Simulation summary

compound; symmetry; system; theory; remark; result
TiAl3; I4/mmm; interstitial H, under 1 bar of H2, if no compound forms; PBEsol on rescaled r2SCAN geometries; not checked against measurements; "log10 of the solubility in H atoms per host atom (100 °C) -3.1; log10 of the solubility in H atoms per host atom (400 °C) -3.3; log10 of the solubility in H atoms per host atom (800 °C) -3.3"
SiH₄* + F* → SiH₃* + HF* over Mo(110) at an F precoverage of 10.7 per nm²; -; 1.12 nm² cell; RPBE//rev-vdW-DF2; "an adsorbed state may be short-lived; the layer rearranges into a higher form than its reference, and a lower one may exist; the layer has a lower arrangement that the search missed; the barrier may be too high, as the path starts above the reactants' lowest state; only an estimate, as no saddle converged"; reverse activation barrier from the separately adsorbed products 1.76 eV
adsorbate-free Rh (111) facet; -; "C atom (bonded to H, 2 C and Co; one of 5 alike) of intact adsorbed CoCp(CO)2, coverage 1.01 per nm²"; r2SCAN ΔSCF on r2SCAN+rVV10 geometries; "its lab check passed, but had no case like this; at best metastable, as a reacted form is lower"; core-level C 1s binding energy (from the Fermi level, calibrated to one measured line) 284.16 eV
wurtzite Al₀.₆₇Sc₀.₃₃N with substitutional Be (2.08% of cations) and substitutional O (2.08% of anions); -; stress-free, one quasi-random Al31Sc16BeN47O cell, uniform polarization reversal through the layered hexagonal structure; DFT-LDA; not checked against measurements; "switching barrier 50.6 meV per formula unit; energy of the reversed state relative to the start, with the dopants left in place 1.4 meV per formula unit; spontaneous polarization (half the charge switched along c) 108.0 μC/cm²"